formula	system	functional	remark	energy of the heaped or upright form less the flat-lying form [eV]
a 5-atom Ag cluster on Al(111)	unreacted with the surface	r2SCAN+rVV10	this method missed its lab check	0.46